Calculated properties

* Zn2SSe (P3m1), -1.6% biaxial strain in the (0001) plane: DFT-LDA mean electron mass 0.13 m_e
* La3Ti2N3O4 (I-4m2): LAK mean electron mass 0.55 m_e
* tetragonal Ba<sub>4</sub>PbTi<sub>5</sub>O<sub>15</sub> (P4/mmm, no. 123), uniaxial [110] strain of -1.5%, laterally clamped: r2SCAN meta-GGA mean electron mass 0.66 m_e
* ZrGeO4 (Cmmm): LAK mean electron mass 0.42 m_e
* Cs2S3 (Cmc21): DFT (PBE) mean electron mass 0.65 m_e
* tetragonal LuSiGeTaO<sub>8</sub> (I-4m2, no. 119): DFT-LDA mean electron mass 1.44 m_e
* monoclinic ordered Ge<sub>0.25</sub>Si<sub>0.75</sub>O<sub>2</sub> (C2/m, no. 12), +2% biaxial strain parallel to (010): DFT (PBE) mean electron mass 0.40 m_e
* In3Ga2P4As (R3m), +1.5% uniaxial strain along [0001]: DFT (PBE) (remark: doubtful: the gap is so narrow that the bands may be inverted) mean electron mass 0.03 m_e
* tetragonal barium calcium tungsten oxide (Ba<sub>2</sub>CaWO<sub>6</sub>) (I4/m, no. 87), -4.5% biaxial strain parallel to (110): DFT (PBEsol) mean electron mass 0.79 m_e
* InGaAl2O6 (R3, rhombohedral), -0.8% equibiaxial strain in (0001): DFT-LDA mean electron mass 0.28 m_e
* rhombohedral LiAgTa<sub>2</sub>O<sub>6</sub> (R32, no. 155), +3% biaxial strain parallel to (0001): DFT (PBE) (remark: doubtful) mean electron mass 0.60 m_e
* rhombohedral BiGaO<sub>3</sub> (R3c, no. 161): DFT (PBEsol) mean electron mass 0.61 m_e
* monoclinic LiAsI<sub>4</sub> (C2/m, no. 12): DFT-LDA mean electron mass 0.33 m_e
* GeSiO4 (Cm), -3% biaxial strain in the (100) plane, other dimensions held: DFT (PBEsol) mean electron mass 0.64 m_e
* rhombohedral GaScO<sub>3</sub> (R3c, no. 161), +1.6% strain applied along the [11-20] axis: DFT (PBE) mean electron mass 0.47 m_e
* cubic CsRbHfI<sub>6</sub> (F-43m, no. 216): DFT (PBEsol) (remark: doubtful) mean electron mass 0.92 m_e